DFT results

cubic WCuCsO4 [F-43m], temperature: 600 by self-consistent phonons (a learned potential corrected by r2SCAN+U, on DFT's structure as the potential relaxed it when warm) -> lowest static phonon frequency in the supercell at 600 K (SCPH, potential corrected to r2SCAN+U) -44 cm^-1, static ω of the softest unit-cell-doubling mode (SCPH, T = 600 K, ML potential corrected to r2SCAN+U) -44 cm^-1, static SCPH frequency of the lowest zone-centre optic mode at 600 K using an r2SCAN+U-corrected machine-learned potential -41 cm^-1, anharmonicity metric σ calculated by SCPH at 600 K with a potential corrected against r2SCAN+U 0.45, V(600 K) from SCPH with an r2SCAN+U-corrected interatomic potential 23.07 Å^3/atom, lowest temperature of dynamical stability (SCPH, r2SCAN+U-corrected MLIP) 1230 K